At the PBEsol level, rhombohedral RhNi in R-3m shows an atomic volume of 12.3 Å3/atom. According to rigid-ion Morse (force field), rhombohedral Mg$_2$GeSiO$_6$ in R3 has an elastic stiffness constant C$_{44}$ of 63.82 GPa, a Voigt-Reuss-Hill Poisson ratio ν$_{VRH}$ of 0.302, a longitudinal sound speed in the polycrystalline material of 8.563 km s⁻¹, an isotropic aggregate V$_S$ of 4.559 km s⁻¹ and a Debye temperature (elastic) of 714.0 K. According to LDA (VWN), Mn2PdZn in P4/mmm (remark: not the ground state) has a density of states within about 0.2 eV of the Fermi energy of 0.669 states/eV per atom, a ⟨v$_F$⟩ of 4.076 10⁵ m/s, a spin polarisation near the Fermi level of -39.61 % and a largest atomic spin magnetic moment of 3.540 Bohr magnetons. According to PBE+D3(BJ), rhombohedral BiSbTe$_3$ in R3m (+0.75% strain applied along the [1-100] axis) has a strain averaged over the two transverse directions of -0.247 %. According to LDA, Sb2Se3 in C2/m has a ΔE$_f$ of -0.19 eV per atom. In the lab, Sb2Se3 (orthorhombic, Pnma) shows a formation enthalpy of -127 kJ/mol. At the HSE06 level, an atomically thin sheet of MnOBr shows a magnetic moment per atom of 1.33 μ_B/atom. At the PBEsol level, monoclinic ordered Ge$_{0.5}$Sn$_{0.5}$O$_2$ in P2$_1$/c (+1.6% equibiaxial strain in (001)) shows a calculated E$_g$^dir of 0.338 eV. At the PBE level, GeSiO4 in C2 (-3.6% biaxial strain in the (001) plane) (remark: doubtful) shows a reciprocal of the direction-averaged inverse hole effective mass of 3.695 m_e. At the PET-OMat-S (machine-learned potential) level, NbW2GeSi5 in Cm shows an atomic volume of 14.3 Å3/atom. At the r2SCAN level, L11 NiCu (remark: doubtful: it includes the strain energy of another functional's geometry) shows a ΔE$_f$ of 0.04 eV per atom. At the PBE level, orthorhombic ZrMoP$_2$ in Imm2 shows a density of states within about 0.2 eV of the Fermi energy of 0.283 states/eV per atom and a ⟨v$_F$⟩ of 2.653 10⁵ m/s. According to PBE, perovskite cesium cadmium fluoride (-2.4% equibiaxial strain in (001)) has an atomic volume of 18.4 Å3/atom. According to SevenNet-0 (machine-learned potential), monoclinic Hf$_8$C$_3$N$_3$ in Cm (67% unlike-species pairs, Cm ordering) (remark: without LO-TO splitting) has a highest phonon wavenumber at q = 0 (without LO–TO splitting) of 625 cm⁻¹. At the PW91 level, orthorhombic ordered Ga$_{0.75}$Al$_{0.25}$P in Amm2 (+1% equibiaxial strain in (001)) (remark: doubtful) shows an effective mass of electrons of 0.21 m_e. According to PBEsol, monoclinic IrRhPd$_2$ in C2/m (-1% strain applied along the [001] axis) has a density of states within about 0.2 eV of the Fermi energy of 1.454 states/eV per atom, a ⟨v$_F$⟩ of 3.433 10⁵ m/s, a strain energy per atom of 1.431 meV per atom and a uniaxial tensile stress (negative in compression) of -3.245 GPa. According to PBE, trigonal ZrNbCN in P3m1 has a density of states within about 0.2 eV of the Fermi energy of 0.206 states/eV per atom, a ⟨v$_F$⟩ of 4.714 10⁵ m/s, a polarization-averaged intraband plasma energy of 3.454 eV, an in-plane Drude plasma frequency of 2.893 eV, an intraband plasma frequency ω$_p$ (E ∥ c) of 4.363 eV and an orientation-averaged ρλ product of 23.06 10⁻¹⁶ Ω m².